DFT results

a-InGaZnO (In:Ga:Zn = 1:3:6), O atom (neighbours Ga at 1.80 Å (which has 4 O), Zn at 1.92 Å (4 O), Zn at 1.94 Å (2 O); 3.05 Å from the defect) at an O vacancy holding one H (charge -1; as H on metal; the missing O was bonded to 1 Ga and 3 Zn; nearest metals Zn at 1.5 Å, Ga at 1.7 Å, Zn at 2.0 Å, Zn at 2.3 Å and Ga at 3.5 Å) by DFT-r2SCAN (remark: such values missed their lab check; a learned potential made the glass; metals trap two of the electrons, and in HSE06 such forms are almost never as stable as charge +1) → C_Q(¹⁷O) 4.54 MHz, electric-field-gradient (EFG) asymmetry η 0.60
a-InGaZnO (In:Ga:Zn = 4:1:1), O atom (bonded to 4 In; 3.66 Å from the defect) at an O vacancy holding one H (charge -1; as H on metal; the missing O was bonded to 4 In; nearest metals In at 1.9 Å, In at 1.9 Å, In at 2.2 Å, In at 2.7 Å and In at 3.9 Å) by LAK on r²SCAN geometries (remark: such values missed their lab check; a learned potential made the glass; it may ionize in a larger cell; metals trap two of the electrons, and in HSE06 such forms are almost never as stable as charge +1; the sign means little, as η is near 1) → C_Q(¹⁷O) -1.62 MHz
a-Ga2O3, O atom (bonded to 4 Ga at 1.91 to 2.28 Å), undefected host, quenched structure no. 6 by DFT-r2SCAN (remark: such values missed their lab check; a learned potential made the glass) → C_Q(¹⁷O) 3.87 MHz, electric-field-gradient (EFG) asymmetry η 0.83
a-In-Ga-O (cation ratio In:Ga = 1:2), O atom (bonded to 3 Ga; 2.69 Å from the defect) at interstitial H (charge -1; as H on metal; nearest metals Ga at 1.6 Å, Ga at 1.8 Å, Ga at 2.9 Å, Ga at 3.1 Å and In at 3.2 Å) by DFT-r2SCAN (remark: such values missed their lab check; a learned potential made the glass; usually not the lowest form at this charge; includes a lasting rearrangement of the glass) → C_Q(¹⁷O) 6.00 MHz, electric-field-gradient (EFG) asymmetry η 0.41
a-InGaZnO (In:Ga:Zn = 2:1:1), O atom (bonded to 4 In; 3.13 Å from the defect) at an O vacancy holding one H (charge -1; as H on metal; the missing O was bonded to 1 In, 1 Ga and 1 Zn; nearest metals Zn at 1.5 Å, Ga at 1.8 Å, In at 2.0 Å, Ga at 2.7 Å and Zn at 3.5 Å) by DFT-r2SCAN (remark: such values missed their lab check; a learned potential made the glass; the structure isn't a minimum in HSE06; it may ionize in a larger cell; metals trap two of the electrons, and in HSE06 such forms are almost never as stable as charge +1) → C_Q(¹⁷O) 2.59 MHz, electric-field-gradient (EFG) asymmetry η 0.33
a-InGaZnO (In:Ga:Zn = 10:1:1), O atom (bonded to 3 In and 1 Zn at 2.02 to 2.25 Å), undefected host, quenched structure no. 5 by HSE06 on r²SCAN geometries (remark: such values missed their lab check; a learned potential made the glass; the sign means little, as η is near 1) → C_Q(¹⁷O) 2.20 MHz
a-In-Ga-O (cation ratio In:Ga = 2:1), O atom (bonded to 1 In and 2 Ga; 2.80 Å from the defect) at an O vacancy (charge +2; the missing O was bonded to 3 In and 1 Ga; nearest metals In at 2.3 Å, Ga at 2.4 Å, In at 2.5 Å, In at 3.2 Å and Ga at 3.5 Å) by HSE06 on r²SCAN geometries (remark: such values missed their lab check; a learned potential made the glass) → C_Q(¹⁷O) 4.77 MHz
a-Ga-Zn-O (cation ratio Ga:Zn = 2:1), O atom (bonded to 3 Ga; 3.19 Å from the defect) at an O vacancy holding one H (charge -1; as H on metal; the missing O was bonded to 3 Ga; nearest metals Ga at 1.6 Å, Ga at 1.7 Å, Ga at 2.2 Å, Zn at 3.3 Å and Ga at 3.5 Å) by LAK on r²SCAN geometries (remark: such values missed their lab check; a learned potential made the glass; metals trap two of the electrons) → C_Q(¹⁷O) 5.13 MHz
a-In-Ga-O (cation ratio In:Ga = 1:5), O atom (bonded to 1 In and 2 Ga; 3.92 Å from the defect) at an O vacancy (charge +2; the missing O was bonded to 3 Ga; nearest metals Ga at 2.2 Å, Ga at 2.6 Å, Ga at 2.9 Å, Ga at 3.1 Å and Ga at 3.1 Å) by DFT-r2SCAN (remark: such values missed their lab check; a learned potential made the glass) → C_Q(¹⁷O) 6.35 MHz, electric-field-gradient (EFG) asymmetry η 0.25
a-Ga-Zn-O (cation ratio Ga:Zn = 1:1), O atom (bonded to 2 Ga and 1 Zn; 2.71 Å from the defect) at an O vacancy holding one H (charge +1; as H on metal; the missing O was bonded to 2 Ga and 1 Zn; nearest metals Ga at 1.5 Å, Ga at 2.1 Å, Zn at 2.3 Å, Ga at 3.3 Å and Ga at 3.4 Å) by LAK on r²SCAN geometries (remark: such values missed their lab check; a learned potential made the glass) → C_Q(¹⁷O) 4.13 MHz
a-Ga-Zn-O (cation ratio Ga:Zn = 1:2), O atom (bonded to 1 Ga and 3 Zn; 3.06 Å from the defect) at interstitial H (charge -1; as H on metal; nearest metals Zn at 1.6 Å, Ga at 2.9 Å, Zn at 3.0 Å, Zn at 3.2 Å and Ga at 3.4 Å) by DFT-r2SCAN (remark: such values missed their lab check; a learned potential made the glass; usually not the lowest form at this charge) → C_Q(¹⁷O) 1.55 MHz, electric-field-gradient (EFG) asymmetry η 0.22
a-In-Zn-O (cation ratio In:Zn = 1:2), O atom (bonded to 1 In and 3 Zn at 1.92 to 2.28 Å), undefected host, quenched structure no. 5 by DFT-r2SCAN (remark: such values missed their lab check; a learned potential made the glass) → C_Q(¹⁷O) 4.24 MHz, electric-field-gradient (EFG) asymmetry η 0.13
a-InGaZnO (In:Ga:Zn = 2:3:1), O atom (bonded to 1 In and 2 Zn at 1.90 to 2.07 Å), undefected host, quenched structure no. 8 by DFT-r2SCAN (remark: such values missed their lab check; a learned potential made the glass) → C_Q(¹⁷O) 5.70 MHz, electric-field-gradient (EFG) asymmetry η 0.61
a-In2O3, O atom (bonded to 4 In at 2.13 to 2.29 Å), undefected host, quenched structure no. 6 by DFT-r2SCAN (remark: such values missed their lab check; a learned potential made the glass) → C_Q(¹⁷O) -0.97 MHz, electric-field-gradient (EFG) asymmetry η 0.86
a-InGaZnO (In:Ga:Zn = 3:2:1), O atom (bonded to 1 In, 1 Ga and 1 Zn; 3.20 Å from the defect) at interstitial H (charge +1; as a hydroxyl; nearest metals Ga at 2.3 Å, Zn at 2.5 Å, Ga at 2.7 Å, In at 2.7 Å and Ga at 3.0 Å) by HSE06 on r²SCAN geometries (remark: such values missed their lab check; a learned potential made the glass) → C_Q(¹⁷O) 5.15 MHz
a-InGaZnO (In:Ga:Zn = 5:1:6), O atom (bonded to 1 In, 1 Ga and 2 Zn; 3.81 Å from the defect) at interstitial H (charge +1; as a hydroxyl; nearest metals In at 2.5 Å, In at 2.6 Å, In at 2.7 Å, Ga at 2.7 Å and Zn at 3.0 Å) by DFT-r2SCAN (remark: such values missed their lab check; a learned potential made the glass) → C_Q(¹⁷O) 1.95 MHz, electric-field-gradient (EFG) asymmetry η 0.33
a-InGaZnO (In:Ga:Zn = 1:2:1), O atom (bonded to 1 In, 1 Ga and 1 Zn at 1.81 to 2.06 Å), undefected host, quenched structure no. 6 by DFT-r2SCAN (remark: such values missed their lab check; a learned potential made the glass; the sign means little, as η is near 1) → C_Q(¹⁷O) -4.91 MHz, electric-field-gradient (EFG) asymmetry η 0.90
amorphous In-Ga oxide (In:Ga = 3:1), O atom (bonded to 1 In and 3 Ga; 2.74 Å from the defect) at an O vacancy holding one H (charge -1; as H on metal; the missing O was bonded to 3 In and 1 Ga; nearest metals In at 1.9 Å, In at 2.0 Å, Ga at 2.1 Å, In at 2.7 Å and Ga at 3.7 Å) by DFT-r2SCAN (remark: such values missed their lab check; a learned potential made the glass; it may ionize in a larger cell; metals trap two of the electrons, and in HSE06 such forms are almost never as stable as charge +1) → C_Q(¹⁷O) 2.27 MHz, electric-field-gradient (EFG) asymmetry η 0.55
a-InGaZnO (In:Ga:Zn = 3:1:1), O atom (bonded to 2 In and 1 Ga; 2.45 Å from the defect) at an O vacancy with one H 2.2 Å away (charge -1; as H on metal; the missing O was bonded to 2 In and 1 Zn; the metals nearest to the vacant site are In at 1.6 Å, Zn at 1.7 Å, In at 2.4 Å, Ga at 3.3 Å and In at 3.5 Å) by LAK on r²SCAN geometries (remark: such values missed their lab check; a learned potential made the glass; it may ionize in a larger cell; metals trap two of the electrons, and in HSE06 such forms are almost never as stable as charge +1) → C_Q(¹⁷O) 5.00 MHz
amorphous Ga-Zn oxide (Ga:Zn = 5:1), O atom (bonded to 2 Ga and 1 Zn at 1.82 to 2.05 Å), defect-free, quenched sample 8 by HSE06 on r²SCAN geometries (remark: such values missed their lab check; a learned potential made the glass; the sign means little, as η is near 1) → C_Q(¹⁷O) -5.07 MHz
a-InGaZnO (In:Ga:Zn = 1:1:2), O atom (bonded to 2 Ga and 1 Zn; 3.08 Å from the defect) at interstitial H (charge -1; as H on metal; nearest metals Zn at 1.7 Å, Ga at 1.7 Å, Zn at 2.6 Å, Ga at 3.2 Å and In at 3.3 Å) by LAK on r²SCAN geometries (remark: such values missed their lab check; a learned potential made the glass; usually not the lowest form at this charge; includes a lasting rearrangement of the glass) → C_Q(¹⁷O) 5.20 MHz
a-InGaZnO (In:Ga:Zn = 1:4:1), O atom (bonded to 2 Ga and 2 Zn; 2.55 Å from the defect) at interstitial H (charge +1; as a hydroxyl; nearest metals Ga at 2.3 Å, Ga at 2.4 Å, Zn at 2.5 Å, Zn at 2.6 Å and Ga at 3.1 Å) by DFT-r2SCAN (remark: such values missed their lab check; a learned potential made the glass) → C_Q(¹⁷O) 1.73 MHz, electric-field-gradient (EFG) asymmetry η 0.63
amorphous In-Zn oxide (In:Zn = 2:1), O atom (bonded to 3 In and 1 Zn; 3.17 Å from the defect) at an O vacancy holding two H (charge 0; as two H on metals; the missing O was bonded to 4 In; nearest metals In at 2.1 Å, In at 2.3 Å, In at 2.4 Å, In at 2.8 Å and Zn at 3.7 Å) by DFT-r2SCAN (remark: such values missed their lab check; a learned potential made the glass) → C_Q(¹⁷O) -1.95 MHz, electric-field-gradient (EFG) asymmetry η 0.75
a-In-Zn-O (cation ratio In:Zn = 5:1), O atom (bonded to 3 In and 1 Zn; 3.17 Å from the defect) at an O vacancy holding one H (charge -1; as H on metal; the missing O was bonded to 3 In; nearest metals In at 1.7 Å, In at 2.0 Å, In at 2.3 Å, In at 2.9 Å and Zn at 3.4 Å) by LAK on r²SCAN geometries (remark: such values missed their lab check; a learned potential made the glass; the structure isn't a minimum in HSE06; it may ionize in a larger cell; metals trap two of the electrons, and in HSE06 such forms are almost never as stable as charge +1) → C_Q(¹⁷O) 4.47 MHz